First-principles data

When AuAgNa2S2 in P-6m2 is calculated with PBEsol, the formation energy per atom is -0.6 eV/atom. When GaZnNiRu in F-43m is calculated with vdW-DF2, the atomic volume is 14 Å³ per atom. We ran r2SCAN+D3(BJ)-ATM on Y4Se3SCl4 in Fmm2 (+2.25% [100]/[001] shear strain) and found that its calculated direct gap E_g,dir is 2.880 eV. When Pd2AgCu3 in P4/mmm is calculated with PBEsol, the in-plane ρλ product is 12.71 10⁻¹⁶ Ω m², the out-of-plane (c-axis) ρλ product is 13.90 10⁻¹⁶ Ω m² and the Hill-averaged Poisson ratio is 0.371. When Cd6Te5Se in Cm (+2.25% (010) biaxial strain, out-of-plane dimension fixed) is calculated with TPSSh, the calculated E_g is 1.1 eV. When InGeBi in Cm is calculated with optB88-vdW (remark: doubtful: it includes the strain energy of another functional's geometry), the formation energy per atom is 0.2 eV/atom. When InAl2RhMg2 in C2/m is calculated with PBEsol (remark: doubtful: the cell and its end members may not have kept one structure), the ΔH_mix relative to Mg2RhAl3 (R-3m) and Mg2RhIn3 (R-3m) is 19.47 meV/atom. When GaYSe3 in R3m (with the lattice vectors of YInSe3) is calculated with HLE16, the calculated E_g is 0.5 eV.